Simulation summary

DFT (r2SCAN) gives TiRe2B4 (titanium rhenium boride) (Immm) (rich: B) a surface formation energy of the most favourable termination of the easiest face at the B-rich extreme of 2.18 J m⁻² and a Φ (lowest-energy face, lowest-energy termination, B-rich limit) of 4.75 eV.
DFT (r2SCAN) gives VW2B4 (vanadium tungsten boride) (Immm) (rich: B) a surface formation energy of the most favourable termination of the easiest face at the B-rich extreme of 2.30 J m⁻² and a Φ (lowest-energy face, lowest-energy termination, B-rich limit) of 4.71 eV.